First-principles data

Ba₃Ca in P4/mmm, neutral Ba-on-Ca antisite defect, 32-site supercell
functional: DFT-r2SCAN
average outward relaxation of the first-neighbor shell around the defect: 0.068 Å
greatest distance moved by any host atom: 0.072 Å

NbRuCoAl in P4mm, neutral Al vacancy defect (site 2 of 3), 48-site supercell
functional: DFT-r2SCAN
remark: not the ground state
average outward relaxation of the first-neighbor shell around the defect: -0.024 Å
greatest distance moved by any host atom: 0.103 Å